HISS predicts that interstitial H near the interface of SiO2 on 4H-SiC(11-20) (0.1 Å into the amorphous SiO2 from interface 1, bonded to 1 C at charge +1, bonded to 2 Si at charge -1) (remark: one site in one model; its depth differs with its charge; the same calculation in HSE06 missed its lab check) has a transition level above valence band of 4H-SiC (0/-1) of 2.88 eV.